According to r2SCAN, the MgZnSn₂As₄(121) surface [I-4] has a surface energy of 0.71 J/m².
According to r²SCAN+rVV10, the (001) surface of SrAl4 [I4/mmm] has a surface energy of 1.21 J/m².
At the r2SCAN level, the Cr₃AlC₂(10-12) surface [P6₃/mmc] shows a surface energy of 1.85 J/m².
At the r2SCAN level, the (010) surface of Mn2Ir [Cmcm] shows a surface energy of 2.32 J/m².
According to r2SCAN, the rock-salt SnTe(100) surface has a surface energy of 0.20 J/m².
According to r2SCAN, the pyrochlore Tl₂Mn₂O₇(211) surface has a surface energy of 1.31 J/m².
At the r2SCAN level, the Sc₂RuAl₃(10-10) surface [P6₃/mmc] shows a surface energy of 1.49 J/m².
At the r²SCAN+rVV10 level, the (10-13) surface of InSbSi2Te6 [P312] shows a surface energy of 0.25 J/m².
According to r2SCAN, the La₅AgS₈(112) surface [I-4] has a surface energy of 0.67 J/m².
At the r2SCAN level, the (001) surface of TiZn2Ge [P4/mmm] shows a surface energy of 1.15 J/m².
At the r2SCAN level, the Mn₂FeZnN(111) surface [P4/mmm] shows a surface energy of 1.78 J/m².
According to r²SCAN+rVV10, the La₅As₄Se(010) surface [Immm] has a surface energy of 0.78 J/m².